Simulation summary

Calculations on an O atom (bonded to 1 In, 1 Ga and 1 Zn at 1.82 to 2.10 Å) in low-density non-crystalline InGaZnO4 (mass density 5.53 g/cm³) (non-defective cell, melt-quench realization 6) with HSE06 on r2SCAN geometries (remark: such values missed their lab check; a learned potential made the glass) yield a NQCC C_Q for ¹⁷O of 5.48 MHz.